Simulation summary

We ran PBE0@PBE on the (0001) face of rhombohedral aluminium sulphide (Al2S3) (R-3c) (d_slab = 5.4 Å) and found that its ionization energy is 6.96 eV.

We ran revPBE+D3(BJ) on a two-dimensional structure of trigonal ordered GaTe0.5Se0.5 (P-3m1) (3-layer-thick film) (remark: doubtful) and found that its ionization energy is 4.70 eV.

We ran PBEsol on the (11-20) trigonal Pb3SSeTe surface (P3m1) (d_slab = 6.5 Å) and found that its ionization energy is 4.56 eV.

We ran PBE on the (110) zircon-type hafnium orthosilicate surface (d_slab = 7.0 Å) and found that its ionization energy is 7.84 eV.